Computed values

GW (G0W0@PBE) gives AlN (space group F-43m) a theoretical band gap of 4.6 eV. Experiment gives AlN (F-43m) a band gap of 5.34 eV (zinc blende, indirect).

PBE+D3 predicts that InGaS₂ (space group P6̄m2, no. 187) has a theoretical band gap of 0.9 eV.

PBE gives InGaPAs (space group R3m) a theoretical band gap of 0.1 eV.

LDA predicts that Mo2Ni (space group P-3m1) has a theoretical band gap of 0.0 eV.